rev-vdW-DF2 gives solid Ti(C8H11)Br3 (C8H11 has SMILES Cc1cc[c-](C)c1C) (molecular solid crystallizing in P-1, primitive cell containing 2 formula units) a mean distance between bonded titanium and bromine atoms of 2.402 Å, a mean distance between bonded titanium and carbon atoms of 2.359 Å, an intermolecular d_min(C···C) of 3.43 Å, a shortest Br···C contact between neighbouring molecules of 3.55 Å and an intermolecular d_min(H···H) of 2.32 Å.